Calculated properties

fluorinated monoclinic ZrO2(-111), with 18.0 F per nm², band of the Zr-F stretch of F bonded to two Zr (mixed with the antisymmetric Zr-F stretch of F bonded to three Zr; skeletal bend at Zr bonded to five F and three O; 6 modes per cell), 1.3 nm² cell by r2SCAN+rVV10 (remark: such values missed their lab check in r2SCAN+rVV10; less sure, as it couples to atoms that were held) => intensity-weighted band center in the harmonic approximation 538 cm⁻¹
bare α-quartz SiO2(0001), closed by siloxane bridges, band of the antisymmetric C-H stretch of CH2 bonded to C and N (mixed with the antisymmetric C-H stretch of CH3 bonded to N; the lower in wavenumber of 2 such; one mode per cell) at the reacting site after the step Hf(NEtMe)4 → Hf(NEtMe)3* + NEtMe*, 1.4 nm² cell by r2SCAN+rVV10 (remark: such values missed their lab check in r2SCAN+rVV10; the product may have lower forms) => harmonic vibrational wavenumber ν̃ 2984 cm⁻¹, anharmonic wavenumber estimated from a Morse potential 2850 cm⁻¹, harmonic wavenumber ν̃ of the deuterated analogue (D instead of H) 2210 cm⁻¹
4H-carborundum in P6$_{3}$mc, hydrogen–oxygen defect pair (H$_{i}$–O$_{i}$), 4H polytype, charge -1, Cs symmetry, local vibrational mode: the 3rd highest of 4 by r²SCAN (remark: the structure may be metastable in r2SCAN) => ω$_{harm}$ 1352 cm⁻¹, harmonic vibrational frequency of the deuterated defect (H → D) 1006 cm⁻¹
β-trisilicon tetranitride, hafnium–magnesium defect pair (Hf$_{Si}$–Mg$_{Si}$), charge -1, C1 but nearly Cs symmetry, local vibrational mode: the 2nd highest of 2, mostly of atoms other than the defect's Mg by PBEsol at r2SCAN's lattice => ω$_{harm}$ 1178 cm⁻¹
monoclinic hafnium(IV) oxide in P2$_{1}$/c, nitrogen substitutional on oxygen, charge +2, at a 3-fold site of O, C1 symmetry, local vibrational mode: the only one, mainly a stretch of O-N by HSE06 at r2SCAN's lattice (remark: its lab check passed, but had no case like this) => ω$_{harm}$ 1046 cm⁻¹
H-terminated Si(100)-(2×1) (one H per dimer atom), band of the symmetric C-H stretch of CH3 bonded to Si (3 modes per cell) at the reacting site after the step Si-H* + SiMe3(NMe2) → Si-SiMe3* + HNMe2, 1.2 nm² per periodic cell by r2SCAN+rVV10 (remark: the product may have lower forms) => intensity-weighted band center in the harmonic approximation 3009 cm⁻¹, anharmonic wavenumber estimated from a Morse potential 2880 cm⁻¹, harmonic wavenumber ν̃ of the deuterated analogue (D instead of H) 2161 cm⁻¹
surface-hydroxylated α-Al$_{2}$O$_{3}$(0001) with bridge-bonded OH at an areal density of 15.3 nm⁻², band of the bend of OH bonded to two Al (the 2nd highest in wavenumber of 3 such; 2 modes per cell) at the reacting site after the step O-H* + MoF6 → O-MoF5* + HF, 1.4 nm² per periodic cell by rev-vdW-DF2 (remark: such values missed their lab check in r2SCAN+rVV10; the product may have lower forms) => intensity-weighted band center in the harmonic approximation 836 cm⁻¹
H-terminated Si$_{0.5}$Ge$_{0.5}$(100)-(2×1) (one H per dimer atom), band of the symmetric Hf-Cl stretch of Cl bonded to Hf (one mode per cell) at the reacting site after the step Si-H* + HfCl4 → Si-HfCl3* + HCl, 1.2 nm² per periodic cell by PBEsol (remark: one random arrangement of the alloy; the product may have lower forms) => harmonic vibrational wavenumber ν̃ 374 cm⁻¹